Simulation summary

crystal & space group & case & theory & result \\
\hline
Rh2In3 & P-3m1 & P = 8 GPa & r2SCAN+rVV10 & density of states within about 0.2 eV of the Fermi energy 0.575 states/eV per atom \\
Ca3PN3 & P4/mmm & - & HSE06 & density of states within about 0.2 eV of the Fermi energy 0.222 states/eV per atom; GH 58.35 GPa; VRH-averaged elastic modulus E 139.1 GPa; c11 131.8 GPa; c12 28.77 GPa; c13 47.41 GPa \\
VTa3 & P4/mmm & on the lattice of VW3 & HSE12 & density of states within about 0.2 eV of the Fermi energy 1.011 states/eV per atom; mean carrier speed at the Fermi energy 6.395 10⁵ m/s \\
ZrTaAlC & Cm & - & r2SCAN+SOC & density of states within about 0.4 eV of the Fermi energy 0.329 states/eV per atom; excess enthalpy over a mechanical mixture of R3m Zr2AlC and R3m Ta2AlC 6.298 meV atom⁻¹ \\